First-principles data

Formula, Symmetry, Case, Functional, ΔHf [eV per atom]
Na3Mn3Si2O10, Pm, -, r2SCAN+U, -2.3
titanium germanide (TiGe5), P63/mmc, -, r2SCAN, 0.1
cesium strontium cadmium iodide (Cs2SrCdI6), P21/c, -, r2SCAN+rVV10, -1.5
ruthenium tungsten oxide (Ru2WO6), P321, -, r2SCAN, -1.6
PdTe15O31, P1, -, HSE06+D3, -0.9
barium calcium palladium oxide (BaCaPd2O5), P4/nbm, -, r2SCAN, -1.7
zirconium carbide (Zr9C), P-3m1, -, r2SCAN, -0.2
LiY2VN4, C2, no spin, r2SCAN, -1.3
lanthanum bismuth ruthenium oxide (LaBiRuO5), P21/c, -, r2SCAN+rVV10, -2.1
SiS3, P21/c, -, r2SCAN+rVV10, -0.5
Sr4ScTaO8, Cmmm, -, r2SCAN, -3.3
titanium platinum antimonide (TiPt3Sb5), P21, -, r2SCAN+rVV10, -0.5
KTl8SbTe6, I4/m, -, r2SCAN+rVV10, -0.4
MnCo2Cu2Be2Ga, P4/mmm, -, r2SCAN, -0.1
Ca3HfO5, Pmma, no spin, r2SCAN, -3.4
Cu2TaAl, P3m1, -, r2SCAN, -0.1
CrTe, P63/mmc, -, r2SCAN, -0.4
Ni4AlPSe4, R3m, -, r2SCAN+rVV10, -0.5
In2SiTe5, P-1, -, r2SCAN+rVV10, -0.3
gold vanadium oxide (Au5VO4), P-1, -, r2SCAN+U, -0.8
SrTi2H6, P-1, -, r2SCAN, -0.5
Ti-W-Ni compound TiW2Ni, P4/nmm, -, r2SCAN, -0.2
tin niobium selenide (SnNbSe4), P-1, -, r2SCAN+rVV10, -0.6
Cs10CrAs14O4I2, P1, spin polarization neglected, r2SCAN+rVV10, -1.0
rhodium tungsten oxide (Rh2WO6), P42/mnm, -, B3LYP, -1.6
zirconium molybdenum nitride (Zr3MoN5), P21/m, -, r2SCAN, -1.5
CaZr(BO3)2 (calcium zirconium borate), R-3, -, r2SCAN, -3.2
Mn-Sn compound Mn5Sn, P-62m, -, r2SCAN, 0.0
ScB3S6, P321, -, r2SCAN+rVV10, -0.8
strontium magnesium oxide (SrMg2O3), P42/mnm, -, r2SCAN, -2.8
BeSiSb2, I-42d, -, r2SCAN+rVV10, 0.0
LaYO3 (lanthanum yttrium oxide), Ibca, -, r2SCAN, -3.7